Simulation summary

B3 AlP, substitutional lead impurity at the aluminum site
functional: DD-RSH-CAM
distance from the Pb atom to its nearest neighbour, P (charge +1): 2.57 Å
displacement of the Pb atom from the lattice site (charge +1): 0.07 Å
distance from the Pb atom to its nearest neighbour, P (charge -1): 2.66 Å
displacement of the Pb atom from the lattice site (charge -1): 0.59 Å